Calculated properties

## Sc<sub>4</sub>GeS<sub>3</sub> (I4/mmm)
vdW-DF-C09 results
electronic density of states near the Fermi level (within about 0.2 eV): 0.381 states/eV per atom

## LaRhSn intermetallic (P31m), Bi dopant on a Sn site, 1 in 9
r2SCAN meta-GGA results
substitution energy: 0.12 eV

## HfZr<sub>4</sub>CN<sub>4</sub> (Imm2)
HSE06 hybrid DFT results
remark: doubtful: it includes the strain energy of another functional's geometry
formation energy from the elements: -1.70 eV atom⁻¹

## hafnium titanium selenide (Hf<sub>2</sub>TiSe<sub>6</sub>) (P-31m), free-standing 2D crystal, 1 layer
rVV10 results
ionization energy: 5.50 eV

## Hf2Sn3S9Se (Cm), sheet, 1 layer
r2SCAN+D3(BJ) results
average nearest-neighbor distance: 2.556 Å
thickness excluding van der Waals radii: 3.241 Å
lattice constant a: 3.658 Å
b-axis lattice constant: 31.72 Å

## AgIn4 (I4/m), (110) surface, 14.6 Å film
HSE06 hybrid DFT results
calculated energy gap: 0.00 eV

## ordered Hf<sub>0.75</sub>Ti<sub>0.25</sub>Zr<sub>2</sub>N (C2/m)
r2SCAN meta-GGA results
average nearest-neighbor distance around Hf (CN = 2): 2.176 Å
average nearest-neighbor distance around Ti (CN = 2): 2.075 Å

## calcium palladium silver silicide (CaPdAgSi<sub>2</sub>) (I-4m2), (100) face, 4.2 Å film
HSEsol results
vacuum work function: 3.65 eV

## Mo<sub>4</sub>Cr intermetallic (I4/m)
DFT (PBEsol) results
volume: 14.6 Å^3/atom

## praseodymium copper antimonide (PrCuSb<sub>2</sub>) (P4/nmm)
rVV10+U results
calculated energy gap: 0.00 eV

## iridium indium oxide (Ir<sub>2</sub>InO<sub>6</sub>) (P-31m), (11-20) face, 5.1 Å film
HISS results
remark: doubtful: this k-mesh is coarse for a metal
ionization energy: 6.65 eV

## yttrium zinc germanide (Y<sub>2</sub>Zn<sub>3</sub>Ge) (Fmmm), neutral Y vacancy (next to 4 Ge and 8 Zn), 36-atom cell
r2SCAN meta-GGA results
electronic density of states near the Fermi level (within about 0.4 eV): 0.462 states/eV per atom

## hafnium zirconium titanium nitride (HfZrTi<sub>4</sub>N<sub>6</sub>) (P3m1), neutral Hf antisite on the Ti site (site 1 of 4), 48-atom cell, from the pure elements
HSE06 hybrid DFT results
remark: doubtful: it includes the strain energy of another functional's geometry
formation energy: 0.04 eV

## ordered In<sub>0.125</sub>Ga<sub>0.875</sub>P (R3m), Te dopant on a P site (site 3 of 8), 1 in 24
r2SCAN+D3(BJ)-ATM+SOC results
remark: doubtful: it includes the strain energy of another functional's geometry
substitution energy: 1.76 eV

## aluminum niobium oxide (AlNbO<sub>4</sub>) (P2/c), (001) face, 4.9 Å film
DFT (PBEsol) results
γ<sub>surf</sub>: 1.27 J m⁻²

## NbPo<sub>2</sub>H (R3m), free-standing 2D crystal, 2 layers
HSE06+D3 results
energy of cleavage: 0.36 J m⁻²

## Pb6Sn2Se7Te (Pm), S substituting for Se (site 4 of 7), 1 in 14
DFT (PBEsol) results
substitution energy: 0.04 eV

## Cr2FeAl (F-43m)
mBEEF results
remark: doubtful
electronic density of states near the Fermi level (within about 0.2 eV): 0.507 states/eV per atom
average Fermi velocity: 1.135 10⁵ m/s
degree of spin polarisation around E<sub>F</sub>: -99.78 %
largest local magnetic moment (spin contribution): 2.597 μB

## cesium yttrium fluoride (Cs<sub>3</sub>YF<sub>6</sub>) (P-1), neutral Kr interstitial, 30-atom cell, from the pure elements
HSE06 hybrid DFT results
formation energy: 1.33 eV

## Ti<sub>5</sub>Ru<sub>4</sub>Rh intermetallic (P4/mmm), (110) face, 8.6 Å film
HSE12 results
remark: doubtful: it includes the strain energy of another functional's geometry
γ<sub>surf</sub>: 2.80 J m⁻²

## RuZn<sub>3</sub> intermetallic, (100)-oriented slab, about 7 Å thick, with Ag for the outermost Zn
r2SCAN meta-GGA results
magnetic moment: 0.25 μB per atom

## Bi5SbS3Te6, neutral S vacancy (site 2 of 3) in a sheet, 30-atom cell, from the pure elements
r2SCAN+D3(BJ)-ATM results
remark: doubtful: it includes the strain energy of another functional's geometry
formation energy: 1.60 eV

## strontium lanthanum cobalt hydride (SrLaCoH<sub>6</sub>) (F-43m), (110) face, 7.7 Å film
r2SCAN meta-GGA results
remark: doubtful: it includes the strain energy of another functional's geometry
γ<sub>surf</sub>: 0.85 J m⁻²

## silver gallium tin selenide (Ag<sub>2</sub>GaSnSe<sub>4</sub>) (I-4)
HSE06 hybrid DFT results
electronic density of states near the Fermi level (within about 0.4 eV): 0.298 states/eV per atom

## nickel bismuth fluoride (NiBiF<sub>5</sub>) (C2/c)
r2SCAN meta-GGA results
remark: not the ground state
calculated maximum gap around the Fermi energy: 2.901 eV
calculated highest occupied to lowest unoccupied eigenvalue gap: 2.901 eV

## NaSr2O6At (Fm-3m)
DFT (PBEsol) results
compression modulus: 85 GPa

## titanium aluminum nitride (Ti<sub>6</sub>Al<sub>2</sub>N) (P-3m1), Zn dopant on an Al site, 1 in 6
r2SCAN meta-GGA results
electronic density of states near the Fermi level (within about 0.4 eV): 0.917 states/eV per atom

## TaPd<sub>14</sub>Cu intermetallic (P4/mmm), Ni dopant on a Pd site (site 3 of 5), 1 in 28
r2SCAN+rVV10 results
electronic density of states near the Fermi level (within about 0.4 eV): 0.913 states/eV per atom
degree of spin polarisation around E<sub>F</sub>: -7.03 %
total magnetic moment per cell: 2.1 μB
largest local magnetic moment (spin contribution): 1.211 μB

## zirconium tantalum carbide (ZrTaC) (C2/m), (110) face, 12.1 Å film
r2SCAN+SOC results
vacuum work function: 2.94 eV

## RhCo<sub>3</sub>Ni<sub>2</sub> intermetallic (P3m1), (11-20) face, 6.3 Å film
HSE06 hybrid DFT results
magnetic moment: 1.46 μB per atom

## scandium indium telluride (Sc<sub>3</sub>In<sub>2</sub>Te<sub>6</sub>) (C2/m), (110) face, 17.8 Å film
SG4 results
electronic density of states near the Fermi level (within about 0.2 eV): 0.253 states/eV per atom

## V6WSi (Pm-3)
r2SCAN+SOC results
electronic density of states near the Fermi level (within about 0.4 eV): 0.880 states/eV per atom